Computed values

* FeLiS$_2$ (No. 1): r2SCAN+rVV10 formation energy from the elements -0.89 eV/atom
* H$_{12}$Li$_3$Pt$_2$ (No. 115): DFT (r2SCAN) formation energy from the elements -0.20 eV/atom
* rubidium uranate (No. 139): r2SCAN+U formation energy from the elements -2.81 eV/atom; vs measured: formation enthalpy -452 kcal/mol (298 K, solution-reaction calorimetry)
* Rb2Na9LiO6 (P-4m2): DFT (r2SCAN) formation energy from the elements -1.33 eV/atom